Computed values

When C on Si's site next to interstitial F in α-quartz SiO2 in P3221 (net spin 1 μB at charge -2 and 0 μB at charge -3) is calculated with DFT (r2SCAN) (remark: it has rearranged away from the named sites; the pair isn't bound at some charges; an unsure charge correction; one vibration describes it poorly; such values missed their lab check), the Huang–Rhys factor S for relaxation in charge state -2 from the geometry of charge state -3 is 74, the ħω_eff, charge state q = -2, along the -2/-3 configuration coordinate is 37 meV and the ħω_eff, charge state q = -3, along the -2/-3 configuration coordinate is 41 meV.
When N on the S site next to Ta on the Mo site in 2H-MoS2 (2H polytype, at the measured lattice, charge -1, Cs symmetry, local vibrational mode: the highest of 3, mainly a stretch of Ta-N) is calculated with DFT (PBEsol), the harmonic wavenumber is 593 cm^-1.
When Ni/1T-ZrS2 monolayer (single adatom) is calculated with transition-state theory on HSE06//r2SCAN+rVV10 with r2SCAN+rVV10's prefactor (remark: the same calculation in r2SCAN+rVV10 missed its lab check on barriers), the jump rate per path along the easiest diffusion direction at 25 °C is 0.00020 s⁻¹, the jump rate per path along the easiest diffusion direction at 100 °C is 0.38 s⁻¹, the jump rate per path along the easiest diffusion direction at 250 °C is 2100 s⁻¹ and the jump rate per path along the easiest diffusion direction at 400 °C is 250000 s⁻¹.
We ran HSE06 ΔSCF on r2SCAN+rVV10 geometries on a Cl atom (bonded to Ti, and to Hf of the surface; one of 2 alike) of intact adsorbed TiCl4 on fluorinated monoclinic HfO2(001), with 7.6 bridging F per nm² (coverage 0.95 per nm²) (remark: not checked against measurements; one of several forms of this termination; the surface is metastable, as it has a lower form) and found that its Cl 2p3/2 XPS chemical shift referenced to the Cl atom bonded to Ti in the free TiCl4 molecule is -1.41 eV.
When hexagonal SiC (4H, P6₃mc) containing 7.6×10²⁰ Cd atoms/cm³ in place of 1.56% of the C atoms (periodic supercell, dopant charge state q = 0, h site next to 4 Si, undoped r2SCAN cell parameters, site point group 3m, SOC not included) is calculated with TASK on r2SCAN geometries (remark: not checked against measurements), the fraction of the conduction band edge state on cadmium is 3.8 % and the exchange splitting of the conduction band minimum (minority minus majority spin) is 0.045 eV.
We ran ωB97M-V//ωB97X-D3(BJ) on gaseous RhH(OH)Cl3 (remark: a species has a lower, rearranged form) and found that its lowest-energy spin multiplicity is 3.
When the aqueous reaction Si(OH)F2-OH + HF2⁻ (Si–O bond scission) (explicit solvation by 3 further H2O, 1 mol dm⁻³ etchant, by an associative mechanism) is calculated with DLPNO-CCSD(T)/CBS//B3LYP-D4 plus ωB97M-V/SMD solvation (remark: this method missed its lab check), the G_rel of the reactant complex (RC) at 25 °C, with the infinitely separated reactants set to zero is 2.9 kJ mol⁻¹, the ΔG for forming the first intermediate, an adduct, from the separate reactants at 25 °C is -3.2 kJ mol⁻¹, the G(TS2, 2 H transfers) − G(separated reactants) at 25 °C is 26.0 kJ mol⁻¹, the free energy of intermediate 2 (an adduct) with respect to the isolated reactants at 25 °C is 13.7 kJ mol⁻¹ and the Gibbs energy ΔG at 25 °C of the third intermediate (an adduct) referenced to infinitely separated reactants is 13.6 kJ mol⁻¹.
We ran LAK on r2SCAN geometries on an O atom (bonded to 1 In, 1 Ga and 2 Zn; 2.95 Å from the defect) at an O vacancy holding two H (charge 0; as two H on metals; the missing O was bonded to 3 In and 1 Zn; nearest metals In at 2.0 Å, Zn at 2.1 Å, In at 2.2 Å, In at 2.3 Å and Zn at 3.6 Å) in a-InGaZnO (In:Ga:Zn = 2:1:2) (remark: such values missed their lab check; a learned potential made the glass) and found that its ¹⁷O quadrupole coupling C_Q (eQV_zz/h) is -2.41 MHz.